Simulation summary

| formula | case | theory | remark | segregation energy from its most stable site in bulk Cu (negative if bound) (most stable site) [eV] |
|---|---|---|---|---|
| Mo at the Σ11 (113)[1-10] symmetric tilt grain boundary in fcc Cu | 1.18 solute atoms per nm² | RPBE | the same calculation in r2SCAN missed its lab check | -0.12 |